Computed values

vdW-DF2 predicts that C2H5OH(ads) on clean Cu(100) (molecularly adsorbed at 0.99 per nm²) has a shortest interfacial O-Cu bond, adsorbate O to substrate Cu of 2.33 Å.